Computed values

r²SCAN run on cubic Ta₂MoIr (Fm-3m, cubic) finished: formation energy = -0.44 eV per atom
HSE06 run on tetragonal K₄Ru₂OBr₁₀ (I4/mmm, tetragonal) finished: calculated band gap Eg = 1.44 eV
r2SCAN+SOC run on monoclinic Cs₄PbO₃ (P2₁, monoclinic) finished: spin-orbit-induced spin splitting in the valence band = 13 meV, spin-splitting parameter α of the valence band = 0.10 eV Å, spin-orbit-induced spin splitting in the conduction band = 8 meV, CB spin-splitting coefficient α = 0.05 eV Å
r2SCAN+rVV10 run on monoclinic C₆H₆BrN₅ (P2₁, monoclinic) finished: shear modulus of elasticity = 5.9 GPa, Young modulus = 15.8 GPa, Poisson coefficient = 0.34, theoretical density = 1.90 g/cm³, bulk modulus of elasticity = 15.4 GPa, universal elastic anisotropy index = 5.6
r²SCAN run on monoclinic Rh₆Ir₂Pt (C2/m, monoclinic) finished: N(EF) with SOC = 1.18 per eV per atom, spin-orbit-corrected cohesive energy E_coh = 5.53 eV per atom
r2SCAN+U run on MgVF6 (C2/m) finished: nearest-neighbour bond length d(V–F) = 1.83 angstrom, nearest-neighbour bond length d(Mg–F) = 1.97 angstrom
r2SCAN+rVV10 run on PuSnCl5 (P21/m) finished: nearest-neighbour bond length d(Pu–Cl) = 2.70 angstrom, nearest-neighbour bond length d(Sn–Cl) = 2.72 angstrom
r²SCAN run on rhombohedral Sc₈GeP₃Se₄ (R-3m, rhombohedral) finished: bare conduction-electron plasma energy Ep = 4.01 eV, smallest principal value of unscreened ħω_p = 3.44 eV, lowest bulk plasmon energy = 17.91 eV, opaque-surface solar absorptance α_sol = 60 %, daylight transmission at 10 nm thickness = 45 %, hyperbolic bandwidth = 0.07 eV
r²SCAN run on tetragonal Ba₂PdAu₄Ga₃ (P-4m2, tetragonal) finished: ρλ product along the least favorable axis = 30.1 ×10⁻¹⁶ Ω m²
r²SCAN run on orthorhombic NiRhPt₁₄ (Amm2, orthorhombic) finished: formation energy = 0.01 eV per atom
r2SCAN+U run on triclinic La₂ZnCrO₆ (P-1, triclinic) finished: La 5d orbital occupancy per atom = 1.1, La 5d-band center vs. VBM (occupied states) = -3.09 eV, La 4f orbital occupancy per atom = 0.2, La 4f-band center vs. VBM (occupied states) = -2.17 eV, Zn 3d orbital occupancy per atom = 9.9, Zn 3d-band center vs. VBM (occupied states) = -4.73 eV
r²SCAN run on trigonal Hf₆CN (P-31c, trigonal) finished: principal EFG component Vzz at the N site = -0.14 ×10²¹ V/m², EFG asymmetry parameter η at the N site = 0.00, N quadrupolar coupling magnitude = 0.067 MHz, frequency of the uppermost N NQR line = 0.050 MHz
r2SCAN+rVV10 shifted to the HSE06 gap run on K2SnI2Cl2 (C2/m) finished: refractive index nearly perpendicular to (100) at a wavelength of 589 nm = 1.92, principal refractive index at 589 nm (axis inclined 9° to c) = 2.22, refractive index nb at 589 nm = 2.23
r2SCAN+rVV10 run on monoclinic Li₃YU₂Te₆ (C2/m, monoclinic) finished: VB1–VB2 splitting in the spin channel of the VBM = 0.00 eV
r²SCAN run on orthorhombic MgCo₂Ga₃ (Cmcm, orthorhombic) finished: principal EFG component Vzz at the Mg site = 3.15 ×10²¹ V/m², EFG asymmetry parameter η at the Mg site = 0.72, Mg quadrupolar coupling magnitude = 15.1 MHz, frequency of the uppermost Mg NQR line = 4.19 MHz, principal EFG component Vzz at the Co site = -2.77 ×10²¹ V/m², EFG asymmetry parameter η at the Co site = 0.37
r²SCAN run on trigonal Ti₆Sn₂N (P-3m1, trigonal) finished: Drude plasma frequency = 1.64 eV, RMS Fermi velocity = 1.60 ×10⁵ m/s, product of resistivity and mean free path = 31.9 ×10⁻¹⁶ Ω m², ωp,min = 1.28 eV, maximum plasma frequency = 2.18 eV, resistivity scaling figure of merit ρλ for the best axis = 19.2 ×10⁻¹⁶ Ω m²